Simulation summary

crystal & case & theory & remark & electron affinity [eV] \\
\hline
PbCl2 & two-dimensional (2D) nanosheet & DFT-PBE & - & 4.44 \\
PbSnCl4 & two-dimensional (2D) nanosheet, uniaxial strain of +4% parallel to the shortest primitive vector & DFT-r2SCAN & - & 4.30 \\
B2PN & sheet, +0.8% uniaxial strain along a shortest lattice vector & LAK & - & 2.95 \\
In3Al2GaSe4Te2 & two-dimensional (2D) nanosheet, uniaxial strain of +3% parallel to the shortest primitive vector & PBE+D4 & - & 4.18 \\
SnS & two-dimensional (2D) nanosheet & DFT (LDA) & - & 3.40 \\
CrBr3 & two-dimensional (2D) nanosheet & DFT-HSE06 & - & 4.64 \\
GeSnSe4 & two-dimensional (2D) nanosheet & DFT-HSE06 & doubtful: the step to a band edge, which was taken from another method's bands, may not hold here & 5.30 \\
SnI2 & two-dimensional (2D) nanosheet & DFT (LDA) & - & 4.34 \\